First-principles data

compound & space group & system & functional & computed direct band gap [eV] \\
\hline
LaScWO6 & P312 & - & GW (G₀W₀@r2SCAN) & 5.111 \\
C$_{18}$H$_{14}$O$_2$Se$_2$ & P-1, #2 & ε$_{biax}$ = +3% in the (001) plane & AK13 & 1.313 \\